First-principles data

Formula	Symmetry	System	Theory	Remark	Result
ZrW2N3	I4/mmm	on the lattice of ZrV2N3	r2SCAN+D3(BJ)+SOC	-	N(E) within ~0.2 eV of EF 0.447 states/eV per atom
WZrSe₄	P6̄m2, no. 187	-	LDA	doubtful	N(E) within ~0.2 eV of EF 0.218 states/eV per atom
AgCu₂In	Pm, no. 6	-	AM05	-	N(E) within ~0.2 eV of EF 0.324 states/eV per atom
Hf₂TiNb₂N₅	Immm, no. 71	-	r2SCAN	-	N(E) within ~0.2 eV of EF 0.429 states/eV per atom
AuAg3	Cmmm	-	AM05	-	N(E) within ~0.2 eV of EF 0.281 states/eV per atom
ordered Cd₀.₅Hg₀.₅O	P4/mmm, no. 123	+0.75% [100] uniaxial strain	LDA	-	N(E) within ~0.2 eV of EF 0.164 states/eV per atom; ⟨vF⟩ 3.645 10⁵ m/s
TiMoN	Imma, no. 74	-0.5% [010] uniaxial strain	PW91	-	N(E) within ~0.2 eV of EF 0.614 states/eV per atom
SnCuO₂	-	freestanding sheet, -1.6% uniaxial strain along the shortest lattice vector	PBE	doubtful	N(E) within ~0.2 eV of EF 0.233 states/eV per atom